Computed values

When a neutral O vacancy (next to 2 Mg and 2 Zn) in magnesium zinc oxide (MgZn3O4) (Pmm2) (relative to the pure elements, supercell of 32 atoms) is calculated with DFT (PBE), the formation energy is 4.66 eV.

When a neutral Pt vacancy in Ru2Pt intermetallic (Immm) (supercell of 27 atoms, under ruthenium-rich conditions) is calculated with DFT (PBEsol), the formation energy is 2.74 eV.

We ran PBE+D4 on a neutral Al vacancy (site 1 of 2) in InAlP2 (P3m1) (32-atom cell, from the pure elements) (remark: doubtful) and found that its formation energy is 4.72 eV.

When neutral O at an interstitial site in cadmium zinc sulfide (CdZn2S3) (I-4m2) (relative to the pure elements, supercell of 30 atoms) is calculated with DFT (r2SCAN), the formation energy is 0.10 eV.